formula, symmetry, method, result
Mg2Bi2S4IBr, Cm, PET-MAD-S 1.6 (machine-learned potential), modulus of rigidity (Hill average) 23.59 GPa; Hill Young's modulus E_H 58.17 GPa; maximum zone-centre phonon frequency ω_max of the modelled cell 302.1 cm-1; excess enthalpy over a mechanical mixture of C2/m MgBiS2Br and C2/m MgBiS2I -2.473 meV/atom; Poisson's ratio (Hill) 0.233; v_L (polycrystal) 3.574 km s⁻¹
NaMg2InSe4, I-42m, PET-OMAD-S (machine-learned potential), modulus of rigidity (Hill average) 9.94 GPa; Hill Young's modulus E_H 27.44 GPa; elastic tensor component C11 49.75 GPa; elastic tensor component C12 32.55 GPa; elastic tensor component C13 34.72 GPa; elastic tensor component C33 41.80 GPa
BaSrCd4N4, C2/m, PET-OMAD-S (machine-learned potential), modulus of rigidity (Hill average) 51.90 GPa; Hill Young's modulus E_H 132.1 GPa; maximum zone-centre phonon frequency ω_max of the modelled cell 442.8 cm-1; excess enthalpy over a mechanical mixture of P-3m1 SrCd2N2 and P-3m1 BaCd2N2 11.57 meV/atom; Poisson's ratio (Hill) 0.273; v_L (polycrystal) 4.804 km s⁻¹
BaMg2Cu2, I4/mmm, PET-MAD-S 1.6 (machine-learned potential), modulus of rigidity (Hill average) 14.09 GPa; Hill Young's modulus E_H 37.86 GPa; elastic tensor component C11 53.41 GPa; elastic tensor component C12 35.68 GPa; elastic tensor component C13 33.68 GPa; elastic tensor component C33 49.87 GPa
Fe2Pd3Cu, P4/mmm, EAM (force field), modulus of rigidity (Hill average) 50.02 GPa; Hill Young's modulus E_H 136.5 GPa; elastic tensor component C11 253.1 GPa; elastic tensor component C12 105.3 GPa; elastic tensor component C13 152.4 GPa; elastic tensor component C33 188.1 GPa
InSbS4, P2/m, rVV10, modulus of rigidity (Hill average) 19.11 GPa; Hill Young's modulus E_H 48.82 GPa; Poisson's ratio (Hill) 0.277
MoW3O12, P1, HSE06, modulus of rigidity (Hill average) 35.74 GPa; Hill Young's modulus E_H 88.64 GPa; maximum zone-centre phonon frequency ω_max of the modelled cell 1102 cm-1; excess enthalpy over a mechanical mixture of P21/c WO3 and P21/c MoO3 3.457 meV/atom; Poisson's ratio (Hill) 0.240; v_L (polycrystal) 4.058 km s⁻¹
NaAgTl2S2Se2, C2, PET-OMAD-S (machine-learned potential), modulus of rigidity (Hill average) 10.74 GPa; Hill Young's modulus E_H 29.51 GPa; maximum zone-centre phonon frequency ω_max of the modelled cell 272.5 cm-1; Poisson's ratio (Hill) 0.373; v_L (polycrystal) 3.060 km s⁻¹; transverse sound velocity v_t of the polycrystalline aggregate 1.376 km s⁻¹
K2TiWN4, I-4, MACE-MPA-0 (machine-learned potential), modulus of rigidity (Hill average) 19.13 GPa; Hill Young's modulus E_H 50.43 GPa; elastic tensor component C11 97.18 GPa; elastic tensor component C12 17.29 GPa; elastic tensor component C13 35.62 GPa; elastic tensor component C33 52.54 GPa
Mg3MoAs4, Pmn21, PBEsol, modulus of rigidity (Hill average) 8.12 GPa; Hill Young's modulus E_H 23.09 GPa; Poisson's ratio (Hill) 0.422; v_L (polycrystal) 3.992 km s⁻¹; transverse sound velocity v_t of the polycrystalline aggregate 1.467 km s⁻¹
CdPtAgAu5, Immm, PET-OMAD-S (machine-learned potential), modulus of rigidity (Hill average) 29.07 GPa; Hill Young's modulus E_H 82.18 GPa; maximum zone-centre phonon frequency ω_max of the modelled cell 170.6 cm-1; excess enthalpy over a mechanical mixture of I4/mmm Pt2AgAu5 and I4/mmm Cd2AgAu5 -2.169 meV/atom; Poisson's ratio (Hill) 0.414; v_L (polycrystal) 3.378 km s⁻¹
NaLi3Sr2O4, Cm, PBEsol, modulus of rigidity (Hill average) 42.82 GPa; Hill Young's modulus E_H 107.7 GPa; maximum zone-centre phonon frequency ω_max of the modelled cell 548.9 cm-1; excess enthalpy over a mechanical mixture of P-3m1 Na2SrO2 and P-3m1 Li2SrO2 22.53 meV/atom; Poisson's ratio (Hill) 0.258; v_L (polycrystal) 5.973 km s⁻¹